Computed values

Q: What does ωB97M-V//ωB97X-D3(BJ) give for the gas-phase dissociative electron attachment e⁻ + IrBr2 → IrBr⁻ + Br (remark: not checked against measurements; a ground state's spin is unsure)?
A: The reaction threshold energy from thermochemistry at 0 K is 1.44 eV.

Task: estimate the B2GP-PLYP-D3(BJ)//ωB97X-D3(BJ) result for the gas-phase dissociative ionization e⁻ + Te(NMe2)(OH) → Te(OH) + NMe2⁺ + 2 e⁻ (remark: not checked against measurements; a ground state's spin is unsure; the ion is taken intact, though it has a lower isomer).
Answer: reaction threshold energy from thermochemistry at 0 K 10.81 eV

Q: What does ωB97M-V//ωB97X-D3(BJ) give for ion-pair production in the gas phase (e + HOI → I⁺ + OH⁻ + e) (remark: not checked against measurements)?
A: The reaction threshold energy from thermochemistry at 0 K is 10.55 eV.

Task: estimate the ωB97M-V//ωB97X-D3(BJ) result for MoCl⁻ formation by electron attachment to gas-phase MoCl2 with loss of a neutral chlorine atom (remark: not checked against measurements; a ground state's spin is unsure).
Answer: reaction threshold energy from thermochemistry at 0 K 2.82 eV

Task: estimate the B2GP-PLYP-D3(BJ)//ωB97X-D3(BJ) result for the gas-phase dissociative ionization e⁻ + AlMe3(C2H4) → AlMe2(C2H4) + CH3⁺ + 2 e⁻ (remark: not checked against measurements).
Answer: reaction threshold energy from thermochemistry at 0 K 12.42 eV

Q: What does B2GP-PLYP-D3(BJ)//ωB97X-D3(BJ) give for the gas-phase dissociative ionization e⁻ + Cu(acac)(NH3) → Cu(acac)⁺ + NH3 + 2 e⁻ (acac: acetylacetonato) (remark: not checked against measurements; the double hybrid and the other functionals disagree)?
A: The reaction threshold energy from thermochemistry at 0 K is 9.64 eV.

Q: What does CCSD(T)//ωB97X-D3(BJ) give for the gas-phase dissociative electron attachment e⁻ + SiHMe → SiH + CH3⁻ (remark: not checked against measurements)?
A: The reaction threshold energy from thermochemistry at 0 K is 3.05 eV.

Task: estimate the CCSD(T)//ωB97X-D3(BJ) result for the gas-phase dissociative electron attachment e⁻ + MeOH → CH2OH + H⁻ (parent molecule: methanol) (remark: not checked against measurements).
Answer: reaction threshold energy from thermochemistry at 0 K 3.35 eV

Q: What does ωB97M-V//ωB97X-D3(BJ) give for the ionizing electron–Pt(CO)2(PH3) collision producing Pt(CO)(PH3) + CO⁺ + 2e in the gas phase (remark: not checked against measurements)?
A: The reaction threshold energy from thermochemistry at 0 K is 15.19 eV.

Q: What does ωB97M-V//ωB97X-D3(BJ) give for the gas-phase dissociative electron attachment e⁻ + LaH(NHMe)2 → La(NHMe)2 + H⁻ (remark: not checked against measurements)?
A: The reaction threshold energy from thermochemistry at 0 K is 2.25 eV.

Task: estimate the r2SCAN-D4//ωB97X-D3(BJ) result for the gas-phase dissociative ionization e⁻ + MoO2Cl(OEt) → MoO2Cl⁺ + OEt + 2 e⁻ (remark: not checked against measurements; a structure keeps a stray imaginary mode).
Answer: reaction threshold energy from thermochemistry at 0 K 13.41 eV

Q: What does B2GP-PLYP-D3(BJ)//ωB97X-D3(BJ) give for the reaction AlCl2(NC4H8)(g) + e⁻ → AlCl2(g) + NC4H8⁻(g) (ligand: pyrrolidino) (remark: not checked against measurements)?
A: The reaction threshold energy from thermochemistry at 0 K is 3.45 eV.

Task: estimate the r2SCAN-D4//ωB97X-D3(BJ) result for the gas-phase dissociative ionization e⁻ + BF3(PMe3) → BF3⁺ + PMe3 + 2 e⁻ (remark: not checked against measurements).
Answer: reaction threshold energy from thermochemistry at 0 K 15.58 eV

Task: estimate the PBE0-D3(BJ)//ωB97X-D3(BJ) result for the gas-phase dissociative electron attachment e⁻ + SnH3(iPr) → SnH2(iPr)⁻ + H (remark: not checked against measurements).
Answer: reaction threshold energy from thermochemistry at 0 K 1.36 eV

Q: What does PBE0-D3(BJ)//ωB97X-D3(BJ) give for the gas-phase ion-pair formation e⁻ + RhCp(CO)(py) → Rh(CO)(py)⁺ + Cp⁻ + e⁻ (py: pyridine) (remark: not checked against measurements; a ground state's spin is unsure)?
A: The reaction threshold energy from thermochemistry at 0 K is 7.71 eV.

Task: estimate the B2GP-PLYP-D3(BJ)//ωB97X-D3(BJ) result for gas-phase dissociative attachment (e + Ir(SiH3)(CO)4 → SiH3 + Ir(CO)4⁻) (remark: not checked against measurements).
Answer: reaction threshold energy from thermochemistry at 0 K -0.06 eV

Q: What does r2SCAN-D4//ωB97X-D3(BJ) give for the gas-phase dissociative electron attachment e⁻ + InCl(OEt) → InCl + OEt⁻ (remark: not checked against measurements)?
A: The reaction threshold energy from thermochemistry at 0 K is -0.41 eV.

Task: estimate the B2GP-PLYP-D3(BJ)//ωB97X-D3(BJ) result for the gas-phase dissociative ionization e⁻ + BBr3(OMe2) → BBr3⁺ + Me2O + 2 e⁻ (remark: not checked against measurements).
Answer: reaction threshold energy from thermochemistry at 0 K 10.90 eV

Q: What does B2GP-PLYP-D3(BJ)//ωB97X-D3(BJ) give for the gas-phase dissociative ionization e⁻ + Ir(SiH3) → Ir + SiH3⁺ + 2 e⁻ (remark: not checked against measurements)?
A: The reaction threshold energy from thermochemistry at 0 K is 11.15 eV.

Q: What does B2GP-PLYP-D3(BJ)//ωB97X-D3(BJ) give for the gas-phase dissociative electron attachment e⁻ + GaMe2(NC4H8) → GaMe2 + NC4H8⁻ (ligand: pyrrolidino) (remark: not checked against measurements)?
A: The reaction threshold energy from thermochemistry at 0 K is 2.92 eV.

Task: estimate the ωB97M-V//ωB97X-D3(BJ) result for the gas-phase dissociative ionization e⁻ + RhCp(CO) → Rh(CO)⁺ + Cp + 2 e⁻ (remark: not checked against measurements; unsure, as CCSD(T) disagrees; a ground state's spin is unsure).
Answer: reaction threshold energy from thermochemistry at 0 K 10.52 eV

Q: What does PBE0-D3(BJ)//ωB97X-D3(BJ) give for the reaction BCl(OH2)(g) + e⁻ → B(OH2)⁻(g, weakly bound fragment complex) + Cl(g) (remark: not checked against measurements)?
A: The reaction threshold energy from thermochemistry at 0 K is -0.45 eV.

Q: What does PBE0-D3(BJ)//ωB97X-D3(BJ) give for ClF4⁻ formation by electron attachment to gas-phase ClF5 with loss of a neutral fluorine atom (remark: not checked against measurements)?
A: The reaction threshold energy from thermochemistry at 0 K is -3.53 eV.

Q: What does PBE0-D3(BJ)//ωB97X-D3(BJ) give for the gas-phase ion-pair formation e⁻ + SeMe(SH) → SeMe⁺ + SH⁻ + e⁻ (remark: not checked against measurements)?
A: The reaction threshold energy from thermochemistry at 0 K is 9.05 eV.